| Crystal | Space group | Case | Method | Result | expt. |
|---|---|---|---|---|---|
| BaPbF6 | R-3 | - | DFT-PBEsol | lowest optical phonon at the zone centre (negative if imaginary) 81.24 cm⁻¹; mean electronic relative permittivity 2.779; long-wavelength refractive index (mean over directions) 1.667; birefringence (extraordinary less ordinary index) 0.068 | - |
| chalcopyrite CuGaSe2 | - | P = 0.5 GPa | DFT-HSE06 | calculated band gap 1.4 eV | CuGaSe2 (I-42d) at ambient pressure: band gap = 1.68 eV (bulk) |